Task: estimate the r2SCAN+rVV10 result for the band of the antisymmetric Ge-H stretch of GeH2 bonded to Ge (one mode per cell) at the reacting site after the step Ge2H6(g) → Ge2H5* + H* (at neighbouring atoms of two dimers in one row (bare Si and bare Si)) on Si(001)-2×1 surface without adsorbates (2.4 nm² per periodic cell) (remark: not checked against measurements; the product may have lower forms).
Answer: infrared intensity (per cell, field normal to the surface) 0.8 km/mol

Task: estimate the DD-r2SCAN result for the N_O–V_O pair in monoclinic hafnium dioxide (first O site 3-coordinate by Hf, mean 2.08 Å, second O site 3-coordinate by Hf, mean 2.08 Å, spin-only moments 1 μB (charge +2) and 0 μB (charge +1), charge +1 in a higher-lying local minimum) (remark: one charge is never the lowest (negative U)).
Answer: transition level above valence band (+2/+1) 2.40 eV and transition level below conduction band (+2/+1) 4.18 eV

Task: estimate the ωB97X-D3(BJ) result for the transition state of the gas-phase silylation IrCl(CO)3 + Si2Cl6 → Ir(SiCl3)(CO)3 + SiCl4 (singlet path, step 1 of 2).
Answer: magnitude of the imaginary frequency 86 cm-1 and total Hirshfeld charge on the first reactant's atoms 0.26 e

Task: estimate the ωB97M-V//r2SCAN+rVV10 result for the etch step (*O)SiF3 + HCl(g) + H2O(g) → *OH + H2O(g) + SiClF3(g) (HCl breaking the last Si-O back bond, with H2O as the proton's relay; once the site has reacted with 2 HF) on amorphous SiO2 with 4.1 OH per nm² (at a site where one Si atom starts bonded to F at 1.56, F at 1.57, F at 1.57, O at 1.60 Å, 1.45 nm² cell) (remark: not checked against measurements; one patch of a glass that a learned potential made; one site of one small amorphous model; the surface is metastable, as it has a lower form).
Answer: reaction energy (from the separated reactants to the separated products) 0.38 eV, reaction energy (from the separated reactants to the adsorbed products, before desorption) -0.32 eV and desorption energy of both gaseous products 0.70 eV

Q: What does rev-vdW-DF2 give for InMe3 adsorbed on bare Ag(111) (molecular adsorbate, areal density 0.87 nm⁻²)?
A: The shortest bond from adsorbate In to surface Ag is 3.10 Å.

Task: estimate the r²SCAN result for an ordered alloy formed by replacing 1 out of every 16 Cu atoms with Ti in copper (Fm-3m) (Cu15Ti (neutral, Im-3m), loaded in tension along [110] with the transverse and shear stresses relaxed).
Answer: distance between the Cu-Cu neighbours that the load stretches most (at 10% tensile strain) 2.830 Å

Q: What does HISS give for Sr_Hf in HZO (Pc) (total magnetic moment 1 μB for q = -1 and 0 μB for q = -2) (remark: one charge is never the lowest (negative U); the host also self-traps holes; such barriers missed their lab check, and real ones can be far lower)?
A: The classical capture barrier from the configuration-coordinate curves (hole capture at charge -2) is 0.00 eV and the Marcus capture barrier (hole capture at charge -2) is 0.00 eV.

Task: estimate the DD-PBE0 on HSE06 geometries result for the N_O–V_La pair in hexagonal lanthanum(III) oxide (S = 1/2 center of charge -3 and roughly C1 symmetry, on the O site coordinated by 6 La at 2.73 Å on average).
Answer: net spin on all the La atoms 0.05 electrons, net spin on all the N atoms 0.90 electrons and net spin on all the O atoms 0.06 electrons

Q: What does LAK on r2SCAN geometries give for an O atom (bonded to 4 Zn; 3.79 Å from the defect) at interstitial H (charge -1; as a hydroxyl; nearest metals Zn at 2.4 Å, Zn at 2.5 Å, Zn at 2.7 Å, Zn at 2.8 Å and In at 2.8 Å) in a-In-Zn-O (cation ratio In:Zn = 1:5) (remark: such values missed their lab check; a learned potential made the glass; it may ionize in a larger cell; metals trap two of the electrons, and in HSE06 such forms are almost never as stable as charge +1; includes a lasting rearrangement of the glass)?
A: The quadrupole coupling C_Q of ¹⁷O is 1.28 MHz.

Task: estimate the r2SCAN+rVV10 result for the etch step *Pd + *F → PdF(g) (the Pd is an adatom, and takes F from the terrace) on Pd(111) with 1.0 F per nm² on its terrace (1.05 nm² cell) (remark: r2SCAN+rVV10's magnetism here may be an artefact).
Answer: zero-point correction to the activation barrier -0.01 eV

Task: estimate the r²SCAN result for an ordered alloy formed by replacing 1 out of every 16 W atoms with Hf in tungsten (Im-3m) (W15Hf (Pm-3m), neutral cell, [100] uniaxial tension with lateral and shear stresses relaxed).
Answer: distance between the W-W neighbours that the load stretches most (at 0% tensile strain) 3.214 Å, distance between the W-W neighbours that the load stretches most (at 1% tensile strain) 3.249 Å, distance between the W-W neighbours that the load stretches most (at 2.5% tensile strain) 3.301 Å, distance between the W-W neighbours that the load stretches most (at 5% tensile strain) 3.388 Å, distance between the W-W neighbours that the load stretches most (at 7.5% tensile strain) 3.477 Å and distance between the W-W neighbours that the load stretches most (at 10% tensile strain) 3.568 Å

Task: estimate the r2SCAN+rVV10 result for the band of the antisymmetric C-H stretch of CH3 bonded to N (the highest in wavenumber of 3 such; 2 modes per cell) at the reacting site after the step N-H* + Hf(NMe2)4 → N-Hf(NMe2)3* + HNMe2 on NH2/NH-terminated amorphous Si3N4 (4.3 NH2/nm², 4.3 NH/nm²) (1.2 nm² per periodic cell) (remark: such values missed their lab check in r2SCAN+rVV10; one small patch, and a learned potential made the glass; the product may have lower forms).
Answer: harmonic wavenumber of the band's lowest mode 3116 cm-1 and harmonic wavenumber of the band's highest mode 3133 cm-1

Q: What does r2SCAN-D4//ωB97X-D3(BJ) give for the reactant complex of the gas-phase ligand exchange WO(CH3)3F + Al(CH3)3 → WO(CH3)4 + Al(CH3)2F (singlet) (remark: not checked against measurements)?
A: The enthalpy at 298 K relative to the separated reactants is -80.8 kJ/mol.

Task: estimate the rev-vdW-DF2 with spin-orbit coupling result for a 6-layer WSe2 with stacking sequence AbA-BcB-AbA-BcB-CaC-AbA (registry given bottom first, anions in caps) (remark: not checked against measurements).
Answer: valence band maximum relative to the vacuum above (at K) -5.085 eV, share of the valence band maximum on layer 1 from the bottom 0.00 %, share of the valence band maximum on layer 2 from the bottom 0.00 %, share of the valence band maximum on layer 3 from the bottom 0.00 %, share of the valence band maximum on layer 4 from the bottom 0.00 % and share of the valence band maximum on layer 5 from the bottom 1 %

Q: What does r2SCAN with semicore states give for a Ga atom (bonded to 4 O at 1.79 to 1.89 Å) in a-Ga-Zn-O (cation ratio Ga:Zn = 2:1) (defect-free, melt-quenched sample 6) (remark: such values missed their lab check; a learned potential made the glass; the sign means little, as η is near 1)?
A: The quadrupole coupling C_Q of ⁷¹Ga is -15.8 MHz.

Task: estimate the r²SCAN result for hexagonal InN (P63mc) in which Ge substitutes for 2.78% of the In (dopant concentration 8.9×10²⁰ cm⁻³) (periodic dopants in charge state q = 0, undoped lattice parameters from r2SCAN, w/o SOC) (remark: the same calculation in HSE06 missed its lab check).
Answer: Fermi level above the valence band edge 1.609 eV, rise of the absorption edge 1.700 eV, optical effective mass of the electrons 0.426 m_e and unscreened plasma energy 1.70 eV

Q: What does r2SCAN ΔSCF on r2SCAN+rVV10 geometries give for an O atom (bonded to 2 Si of the surface; O-surface Si 1.62 to 1.64 Å) of reacted O3 (split into 2 × O (on Si) and O (on Ge and Si)) on (100)-oriented Si0.5Ge0.5 in the 2×1 dimer reconstruction with one chemisorbed Cl at every dimer atom (adsorbed at an areal density of 0.82/nm²) (remark: one random arrangement of the alloy; other products may be lower)?
A: The core-level O 1s binding energy (from the vacuum level of the adsorbate-free surface, calibrated to one measured line) is 537.24 eV.

Q: What does rev-vdW-DF2 give for C2H5(ads) on Ir(111) with an initial acetylacetonate coverage of 3.1 per nm² (1.61 nm² cell, acac: acetylacetonate) (remark: the layer rearranges into a higher form than its reference, and a lower one may exist; the layer has a lower arrangement that the search missed; the search may have missed a lower arrangement of the layer)?
A: The shortest bond from adsorbate C to surface Ir is 2.12 Å, the longest C-H bond length within the adsorbate is 1.11 Å and the C-C bond length within the adsorbate is 1.52 Å.

Task: estimate the rev-vdW-DF2//r2SCAN+rVV10 result for the reaction NH3 → NH2* + H* (dissociative adsorption) on bare TiO2(110) (rutile) (in-plane supercell area 1.15 nm²) (remark: r2SCAN+rVV10 missed its lab check on barriers; sensitive to the slab's thickness).
Answer: activation barrier (from the adsorbed state) 0.77 eV, transition-state energy (relative to the separated reactants) -0.51 eV and reverse barrier 0.02 eV

Task: estimate the PBE0-D3(BJ)/SMD//B3LYP-D4 with no outer waters result for aqueous-phase ligand substitution ([VO2(C3H4O4)(H2O)3]⁺ + C3H4O4 → [VO(C3H3O4)(C3H4O4)(OH)]⁺ + 3 H2O) (ligand, in any protonation state: malonate) (remark: not checked against measurements, and ωB97M-V/SMD's mean absolute error on binding constants is 9.3 log units).
Answer: log10 of the equilibrium constant at 25 °C -0.2

Q: What does DD-PBE0 on HSE06 geometries give for the Li_Ga–N_O pair in beta-gallia (charge 0, spin 1/2, on the O site with 3 Ga at a mean 1.91 Å and the Ga site with 6 O at a mean 2.00 Å, about C1 symmetry, nucleus: Ga with 3 O at 1.80 to 1.85 Å and 1 N at 1.94 Å, 1.94 Å from the atom with the most spin) (remark: the isotropic part lacks core polarization)?
A: The isotropic ⁶⁹Ga hyperfine coupling a is -99.5 MHz and the axial ⁶⁹Ga hyperfine coupling b (A∥ = a + 2b) is 3.49 MHz.

Task: estimate the rev-vdW-DF2 on r2SCAN+rVV10 geometries result for one triplet O2 molecule in Na2Si2O5 in the amorphous state (energetically preferred site in one glass model, centered 2.87 Å from the nearest atom of the unperturbed network, closest approach O–Na at 2.55 Å) (remark: not checked against measurements; a learned potential made the glass; bonds of the glass change; the search can miss sites where the gas takes an electron or reacts).
Answer: solution energy (from the free gas, negative if bound) -0.27 eV

Task: estimate the DFT-LDA result for polar orthorhombic (Pca21) HfO2 with La on 6.25% of the cation sites and compensating vacancies on 1.56% of the O sites ((111) film at +2% biaxial strain, one quasi-random Hf30La2O63 cell, uniform polarization reversal with oxygen crossing the cation planes, through Pbcm) (remark: the same calculation in r2SCAN+rVV10 missed its lab check; real films switch at far lower fields).
Answer: intrinsic coercive field from the path's steepest slope (forward) 20.4 MV/cm and intrinsic coercive field from the path's steepest slope (backward) 18.8 MV/cm

Task: estimate the harmonic transition-state theory on RPBE//rev-vdW-DF2 result for the reaction H2O* → OH* + H* on Ru(10-15) precovered with 1.8 (EtCp) per nm² (1.69 nm² cell).
Answer: log10 of the forward rate constant in s⁻¹ (200 °C) 7.4, log10 of the forward rate constant in s⁻¹ (300 °C) 8.3, log10 of the forward rate constant in s⁻¹ (400 °C) 9.0 and log10 of the backward rate constant in s⁻¹ (300 °C, per site at unit coverages) 1.0

Task: estimate the HISS result for Hf on In's site next to a vacancy of Ga in InGaZnO4 (P2/m) (with its cations ordered, on the In site with 6 O neighbours at a mean 2.19 Å, net spin 1 μB at charge +1 and 2 μB at charge 0, in a metastable form at charge +1) (remark: may be a broken-symmetry spin state; one charge is never the lowest (negative U); such values missed their lab check).
Answer: relaxation energy (charge +1, from the geometry of charge 0) 1.15 eV, Huang Rhys factor (charge +1, from the geometry of charge 0) 36, effective phonon energy (charge +1, along the +1/0 configuration coordinate) 28 meV, relaxation energy (charge 0, from the geometry of charge +1) 1.37 eV, Huang Rhys factor (charge 0, from the geometry of charge +1) 39 and effective phonon energy (charge 0, along the +1/0 configuration coordinate) 31 meV

Task: estimate the CCSD(T) with measured sublimation enthalpies result for the reaction Ni(Me-amd)2(g) + 4 HCOOH(g) → Ni(s) + 4 HCN(g) + 8 CO(g) + 11 H2(g) (Me-amd: N,N'-dimethylacetamidinate).
Answer: reaction enthalpy at 298 K 10.53 eV

Task: estimate the ωB97M-V//ωB97X-D3(BJ) result for the gas-phase proton-transfer reaction Ru(OH)F4 + H2O → Ru(OH)2F3 + HF (remark: this method missed its lab check on transition metals' reaction enthalpies).
Answer: reaction enthalpy at 298 K -28.9 kJ/mol, Gibbs energy of reaction at 100 °C and 1 bar -17.7 kJ/mol, Gibbs energy of reaction at 200 °C and 1 bar -14.8 kJ/mol, Gibbs energy of reaction at 300 °C and 1 bar -11.9 kJ/mol and Gibbs energy of reaction at 400 °C and 1 bar -9.1 kJ/mol

Q: What does r²SCAN give for a suspended 0.96 nm diameter [100]-oriented nanowire of AlOs (Pm-3m) (longitudinal transport at 300 K, one 16-atom Al8Os8 unit per period, from projections onto atom-centered spheres) (remark: partly reconstructed from the ideal cut)?
A: The share of the ballistic conductance (on the undercoordinated atoms) is 71.0 %.

Task: estimate the r²SCAN result for an In atom (bonded to 5 O; 3.88 Å from the defect) at an O vacancy (charge 0; the missing O was bonded to 4 In; nearest metals In at 1.7 Å, In at 2.4 Å, In at 2.5 Å, In at 2.8 Å and Zn at 3.7 Å) in amorphous In-Zn oxide (In:Zn = 2:1) (remark: not checked against measurements; a learned potential made the glass; includes a lasting rearrangement of the glass; with the core hole its sign may differ).
Answer: initial-state In 1s binding-energy shift (relative to its element's mean in the defect-free film) 0.50 eV and initial-state In 1s binding-energy shift (relative to the same atom without the defect) 0.13 eV

Q: What does rev-vdW-DF2 give for the reaction MoHCp2Cl* + H* → MoCp2Cl* + H2* on Mo(110) (remark: this method puts whole depositions too far uphill; an adsorbate's ring lies on the surface, and has nearly left its metal)?
A: The reaction energy (each species adsorbed separately) is 0.98 eV.

Task: estimate the PBEsol at r2SCAN's lattice result for the Si_Hf–V_O pair in zircon-type hafnium orthosilicate (charge -1, C1 symmetry, atom: the defect's Si, with 3 O as neighbours).
Answer: single-atom (Einstein) wavenumber (stiffest axis, with all other atoms held) 369 cm-1

Q: What does PBEsol ΔSCF on r2SCAN+rVV10 geometries give for a C atom (in C4H13HfN2O; bonded to 3 H and N; one of 4 alike) of the adsorbed product of the step O-Hf(NMe2)3* + H2O → O-Hf(NMe2)2(OH)* + HNMe2 (earlier: Hf(NMe2)4 binds at O-H and loses NMe2 as HNMe2) on hydroxylated (001) face of monoclinic-phase ZrO2 bearing 7.5 bridging OH groups per square nanometer (adsorbed at an areal density of 0.93/nm²) (remark: its lab check passed, but had no case like this; the product may have lower forms)?
A: The core-level C 1s binding energy (from the vacuum level of the adsorbate-free surface, calibrated to one measured line) is 290.42 eV.